* gaseous InMe2(NMe2), name: (dimethylamido)dimethylindium: binary-encounter-Bethe (BEB) theory on Hartree-Fock orbitals with an ωB97M-V threshold (remark: not checked against measurements) total EI cross section (8 eV) 0.121 Å², total EI cross section (10 eV) 0.588 Å², total EI cross section (12 eV) 1.38 Å², total EI cross section (15 eV) 2.89 Å², total EI cross section (20 eV) 6.85 Å², total EI cross section (30 eV) 12.4 Å²
* gaseous AlMe(PH3), name: methyl(phosphine)aluminium: binary-encounter-Bethe (BEB) theory on Hartree-Fock orbitals with an ωB97M-V threshold (remark: not checked against measurements) total EI cross section (8 eV) 0.448 Å², total EI cross section (10 eV) 1.44 Å², total EI cross section (12 eV) 2.42 Å², total EI cross section (15 eV) 3.96 Å², total EI cross section (20 eV) 6.94 Å², total EI cross section (30 eV) 10.3 Å²
* gaseous Ru(allyl)(cod), name: (allyl)(1,5-cyclooctadiene)ruthenium: binary-encounter-Bethe (BEB) theory on Hartree-Fock orbitals with an ωB97M-V threshold (remark: not checked against measurements; Hartree-Fock's electronic state may differ from DFT's) total EI cross section (8 eV) 0.204 Å², total EI cross section (10 eV) 0.985 Å², total EI cross section (12 eV) 2.61 Å², total EI cross section (15 eV) 5.93 Å², total EI cross section (20 eV) 12.6 Å², total EI cross section (30 eV) 22.7 Å²
* gaseous Al(iBu), name: isobutylaluminium: binary-encounter-Bethe (BEB) theory on Hartree-Fock orbitals with an ωB97M-V threshold (remark: not checked against measurements) total EI cross section (8 eV) 0.297 Å², total EI cross section (10 eV) 1.17 Å², total EI cross section (12 eV) 1.89 Å², total EI cross section (15 eV) 3.54 Å², total EI cross section (20 eV) 6.81 Å², total EI cross section (30 eV) 11.2 Å²
* gaseous Si(tBu)Cl2, name: (tert-butyl)dichlorosilicon: binary-encounter-Bethe (BEB) theory on Hartree-Fock orbitals with an ωB97M-V threshold (remark: not checked against measurements) total EI cross section (8 eV) 0.00529 Å², total EI cross section (10 eV) 0.297 Å², total EI cross section (12 eV) 0.606 Å², total EI cross section (15 eV) 2.18 Å², total EI cross section (20 eV) 6.63 Å², total EI cross section (30 eV) 13.1 Å²
* gaseous FeCpH(CO)2, name: dicarbonyl(cyclopentadienyl)hydridoiron: binary-encounter-Bethe (BEB) theory on Hartree-Fock orbitals with an ωB97M-V threshold (remark: not checked against measurements; Hartree-Fock's electronic state may differ from DFT's) total EI cross section (8 eV) 0.0527 Å², total EI cross section (10 eV) 0.852 Å², total EI cross section (12 eV) 1.72 Å², total EI cross section (15 eV) 3.07 Å², total EI cross section (20 eV) 6.19 Å², total EI cross section (30 eV) 11.9 Å²
* gaseous CuCp(C2H4), name: (cyclopentadienyl)(ethylene)copper: binary-encounter-Bethe (BEB) theory on Hartree-Fock orbitals with an ωB97M-V threshold (remark: not checked against measurements; Hartree-Fock's electronic state may differ from DFT's) total EI cross section (8 eV) 0.211 Å², total EI cross section (10 eV) 1.11 Å², total EI cross section (12 eV) 1.94 Å², total EI cross section (15 eV) 3.35 Å², total EI cross section (20 eV) 6.28 Å², total EI cross section (30 eV) 11.2 Å²
* gaseous Co(CO)2(NO)(N2), name: dicarbonyl(dinitrogen)(nitrosyl)cobalt: binary-encounter-Bethe (BEB) theory on Hartree-Fock orbitals with an ωB97M-V threshold (remark: not checked against measurements; its ionization threshold is unsure; Hartree-Fock's electronic state may differ from DFT's; spin-contaminated) total EI cross section (8 eV) 0.00886 Å², total EI cross section (10 eV) 0.222 Å², total EI cross section (12 eV) 0.549 Å², total EI cross section (15 eV) 1.06 Å², total EI cross section (20 eV) 2.40 Å², total EI cross section (30 eV) 6.15 Å²
* gaseous Sn(OMe), name: methoxotin: binary-encounter-Bethe (BEB) theory on Hartree-Fock orbitals with an ωB97M-V threshold (remark: not checked against measurements) total EI cross section (8 eV) 0.406 Å², total EI cross section (10 eV) 0.986 Å², total EI cross section (12 eV) 1.60 Å², total EI cross section (15 eV) 2.73 Å², total EI cross section (20 eV) 4.55 Å², total EI cross section (30 eV) 6.94 Å²
* gaseous Ag(Me-amd), name: (N,N'-dimethylacetamidinato)silver: binary-encounter-Bethe (BEB) theory on Hartree-Fock orbitals with an ωB97M-V threshold (remark: not checked against measurements; Hartree-Fock's electronic state may differ from DFT's) total EI cross section (8 eV) 0.322 Å², total EI cross section (10 eV) 0.884 Å², total EI cross section (12 eV) 1.80 Å², total EI cross section (15 eV) 3.51 Å², total EI cross section (20 eV) 7.75 Å², total EI cross section (30 eV) 13.9 Å²
* gaseous MoCp(allyl)(CO), name: (allyl)(carbonyl)(cyclopentadienyl)molybdenum: binary-encounter-Bethe (BEB) theory on Hartree-Fock orbitals with an ωB97M-V threshold (remark: not checked against measurements; Hartree-Fock's electronic state may differ from DFT's; a ground state's spin is unsure) total EI cross section (8 eV) 0.296 Å², total EI cross section (10 eV) 1.29 Å², total EI cross section (12 eV) 3.02 Å², total EI cross section (15 eV) 5.58 Å², total EI cross section (20 eV) 10.8 Å², total EI cross section (30 eV) 18.6 Å²
* gaseous SiEt(NMe2)3, name: tris(dimethylamino)(ethyl)silane: binary-encounter-Bethe (BEB) theory on Hartree-Fock orbitals with an ωB97M-V threshold (remark: not checked against measurements) total EI cross section (8 eV) 0.0705 Å², total EI cross section (10 eV) 0.583 Å², total EI cross section (12 eV) 1.50 Å², total EI cross section (15 eV) 3.79 Å², total EI cross section (20 eV) 10.4 Å², total EI cross section (30 eV) 20.6 Å²
* gaseous Sn(NEtMe)3, name: tris(ethylmethylamido)tin: binary-encounter-Bethe (BEB) theory on Hartree-Fock orbitals with an ωB97M-V threshold (remark: not checked against measurements) total EI cross section (8 eV) 0.230 Å², total EI cross section (10 eV) 0.890 Å², total EI cross section (12 eV) 2.03 Å², total EI cross section (15 eV) 4.80 Å², total EI cross section (20 eV) 12.1 Å², total EI cross section (30 eV) 23.3 Å²
* gaseous Si(OMe)3, name: trimethoxosilicon: binary-encounter-Bethe (BEB) theory on Hartree-Fock orbitals with an ωB97M-V threshold (remark: not checked against measurements) total EI cross section (8 eV) 0.0612 Å², total EI cross section (10 eV) 0.327 Å², total EI cross section (12 eV) 0.561 Å², total EI cross section (15 eV) 1.57 Å², total EI cross section (20 eV) 4.26 Å², total EI cross section (30 eV) 9.16 Å²
* gaseous PbCl, name: lead monochloride: binary-encounter-Bethe (BEB) theory on Hartree-Fock orbitals with an ωB97M-V threshold (remark: not checked against measurements; too low, as an outer core shell is left out) total EI cross section (8 eV) 0.117 Å², total EI cross section (10 eV) 0.602 Å², total EI cross section (12 eV) 1.16 Å², total EI cross section (15 eV) 2.64 Å², total EI cross section (20 eV) 4.62 Å², total EI cross section (30 eV) 6.79 Å²
* gaseous Al(O2CH)2, name: bis(formato)aluminium: binary-encounter-Bethe (BEB) theory on Hartree-Fock orbitals with an ωB97M-V threshold (remark: not checked against measurements) total EI cross section (8 eV) 0.0985 Å², total EI cross section (10 eV) 0.475 Å², total EI cross section (12 eV) 0.795 Å², total EI cross section (15 eV) 1.37 Å², total EI cross section (20 eV) 3.03 Å², total EI cross section (30 eV) 6.33 Å²